First-principles data

transition-state theory on r²SCAN+rVV10 predicts that the reaction Ru(EtCp)2 → Ru(EtCp)* + EtCp* (Ru(EtCp)2 = bis(ethylcyclopentadienyl)ruthenium) on bare Ru(10-10) surface (0.92 nm² cell, gas at 10 Pa) (remark: this method missed its lab check on sticking probabilities; a higher saddle may lie on the way; crowded by its periodic images; its electronic state is in doubt; r2SCAN+rVV10's magnetism here may be an artefact; the adsorbed molecule has a nearly broken bond; the saddle may be that of another motion; with estimated vibrations) has a log10 of the prefactor of the reaction from the adsorbed state in s⁻¹ (250 °C) of 13.2 and a log10 of the rate constant of the reaction from the adsorbed state in s⁻¹ (250 °C) of 6.3. transition-state theory on r²SCAN+rVV10 gives the reaction C2H5S* + H2 → C2H6S + H* at a full inhibitor layer of diethyl sulfide (bound by Et2S → C2H5S* + C2H5*; 2.7 per nm²) on bare W(110) (1.48 nm² cell, gas at 10 Pa) (remark: this method missed its lab check on layers' densities and losses; the products lie above the transition state; the reference surface relaxed to a lower form; the saddle covers only an earlier part of the step) a log10 of the prefactor of the reaction from the adsorbed state in s⁻¹ (250 °C) of 9.2. transition-state theory on r²SCAN+rVV10 gives the reaction [C12H28NSi]* + MoO2Cl2 → Cl* + [C12H28NSi]MoO2Cl* at a full inhibitor layer of (dimethylamino)dimethyl(octyl)silane (bound by SiMe2(nOct)(NMe2) → SiC12H28N* + ½ H2; 2.6 per nm²), less one molecule per cell, on bare Mo(110) surface (1.54 nm² cell, gas at 10 Pa) (remark: not checked against measurements; from a constrained structure, not a true saddle; may include the layer's own decomposition; the adsorbed precursor is ionized, so this holds only at about one per cell; the top may be a constrained point on the way into the layer; with estimated vibrations) a log10 of the prefactor of the reaction from the adsorbed state in s⁻¹ (400 °C) of 12.2. transition-state theory on r²SCAN+rVV10 predicts that the reaction [C4H9S]* + Ru(chd)(CO)3 → [C4H9S]Ru(chd)(CO)2* + CO (Ru(chd)(CO)3 = tricarbonyl(1,3-cyclohexadiene)ruthenium) at a full inhibitor layer of butanethiol (bound by BuSH → C4H9S* + ½ H2; 6.1 per nm²) on bare Cu(111) (1.48 nm² cell, gas at 10 Pa) (remark: not checked against measurements; from a constrained structure, not a true saddle; with estimated vibrations) has a log10 of the prefactor of the reaction from the adsorbed state in s⁻¹ (250 °C) of 12.5 and a log10 of the rate constant of the reaction from the adsorbed state in s⁻¹ (250 °C) of -58.5. transition-state theory on r²SCAN+rVV10 predicts that the reaction Ru(EtCp)2 → Ru(EtCp)* + EtCp* (Ru(EtCp)2 = bis(ethylcyclopentadienyl)ruthenium) on aminated monoclinic HfO2(001) surface with 3.8 NH2 and 3.8 OH groups per nm² (all in bridging sites) (1.06 nm² cell, gas at 10 Pa) (remark: this method missed its lab check on sticking probabilities; a lower path may exist; crowded by its periodic images; the slab has a lower form; with estimated vibrations) has a log10 of the prefactor of the reaction from the adsorbed state in s⁻¹ (250 °C) of 13.2 and a log10 of the rate constant of the reaction from the adsorbed state in s⁻¹ (250 °C) of -17.4. transition-state theory on r²SCAN+rVV10 predicts that the reaction [C2H6N]* + RuCpEt(CO)2 → [C2H6N]Ru(C5H5)Et(CO)* + CO (RuCpEt(CO)2 = dicarbonyl(cyclopentadienyl)(ethyl)ruthenium) at a full inhibitor layer of bis(dimethylamino)dimethylsilane (bound by SiMe2(NMe2)2 → SiC4H12N* + C2H6N*; 1.1 per nm²) on TiN (100), bare (1.78 nm² cell, gas at 10 Pa) (remark: not checked against measurements; an unconfirmed saddle; its electronic state is in doubt; with estimated vibrations) has a log10 of the prefactor of the reaction from the adsorbed state in s⁻¹ (250 °C) of 13.1 and a log10 of the rate constant of the reaction from the adsorbed state in s⁻¹ (250 °C) of -11.5. transition-state theory on r²SCAN+rVV10 gives the reaction Mo(NtBu)2(NMe2)2 → Mo(NtBu)2(NMe2)* + NMe2* (Mo(NtBu)2(NMe2)2 = bis(tert-butylimido)bis(dimethylamido)molybdenum) on bare Co(0001) surface (1.47 nm² cell, gas at 10 Pa) (remark: this method missed its lab check on sticking probabilities; from a constrained structure, not a true saddle; with estimated vibrations) a log10 of the prefactor of the reaction from the adsorbed state in s⁻¹ (250 °C) of 12.1 and a log10 of the rate constant of the reaction from the adsorbed state in s⁻¹ (250 °C) of 10.3. transition-state theory on r²SCAN+rVV10 gives the reaction O-H* + MoO2(acac)2 → O-MoO2(acac)* + Hacac (MoO2(acac)2 = bis(acetylacetonato)dioxomolybdenum) at a full inhibitor layer of aniline (bound by aniline + OH* → C6H6N* + H2O; 4.5 per nm²) on amorphous Al2O3 with 7.2 OH per 100 Å² of surface (1.11 nm² cell, gas at 10 Pa) (remark: not checked against measurements; a surface atom is drawn up, over an unknown barrier; crowded by its periodic images; from a constrained structure, not a true saddle; one patch of a glass that a learned potential made; the slab has a lower form; with estimated vibrations) a log10 of the prefactor of the reaction from the adsorbed state in s⁻¹ (250 °C) of 10.1 and a log10 of the rate constant of the reaction from the adsorbed state in s⁻¹ (250 °C) of -38.6. transition-state theory on r²SCAN+rVV10 predicts that the reaction HfCl4 → HfCl3* + Cl* at a full inhibitor layer of aniline (bound by aniline + OH* → C6H6N* + H2O; 3.3 per nm²) on hexagonal-phase La2O3(0001) hydroxylated to 10.0 OH groups/nm² (1.20 nm² cell, gas at 10 Pa) (remark: not checked against measurements; from a constrained structure, not a true saddle; other bonds change too; the slab has a lower form; the surface has many forms, and lower ones may exist; the top may be a constrained point on the way into the layer; with estimated vibrations) has a log10 of the prefactor of the reaction from the adsorbed state in s⁻¹ (250 °C) of 13.1 and a log10 of the rate constant of the reaction from the adsorbed state in s⁻¹ (250 °C) of 5.2. transition-state theory on r²SCAN+rVV10 predicts that the reaction [C2H3O2]* + MoCl5 → Cl* + [C2H3O2]MoCl4* at a full inhibitor layer of acetic acid (bound by AcOH + OH* → C2H3O2* + H2O; 4.1 per nm²) on a-MoO3 surface (4.1 OH nm⁻²) representing the native oxide of molybdenum (1.46 nm² cell, gas at 10 Pa) (remark: not checked against measurements; a structure isn't fully relaxed; from a constrained structure, not a true saddle; one patch of a glass that a learned potential made; the reference layer relaxed to a lower form; with estimated vibrations) has a log10 of the prefactor of the reaction from the adsorbed state in s⁻¹ (400 °C) of 13.2 and a log10 of the rate constant of the reaction from the adsorbed state in s⁻¹ (400 °C) of 4.5. transition-state theory on r²SCAN+rVV10 gives the reaction Mo(cht)(CO)2* + H2 → Mo(cht)(CO)(H2)* + CO on Si(100)-(2×1), with one H on each dimer atom, carrying the product of Mo(cht)(CO)3 → Mo(cht)(CO)2* + CO (1.18 nm² cell, gas at 10 Pa) (remark: not checked against measurements; the saddle may be that of another motion; with estimated vibrations) a log10 of the prefactor of the reaction from the adsorbed state in s⁻¹ (250 °C) of 12.9 and a log10 of the rate constant of the reaction from the adsorbed state in s⁻¹ (250 °C) of -4.6. transition-state theory on r²SCAN+rVV10 gives the reaction O-H* + MoO2Cl2 → O-MoO2Cl* + HCl at a full inhibitor layer of aniline (bound by aniline + OH* → C6H6N* + H2O; 3.6 per nm²), less one molecule per cell, on (0001) surface of wurtzite CoO bearing 5.7 bridging OH groups per square nanometre, representing cobalt native oxide (1.40 nm² cell, gas at 10 Pa) (remark: not checked against measurements; the reference layer relaxed to a lower form; with estimated vibrations) a log10 of the prefactor of the reaction from the adsorbed state in s⁻¹ (400 °C) of 12.4 and a log10 of the rate constant of the reaction from the adsorbed state in s⁻¹ (400 °C) of 2.5.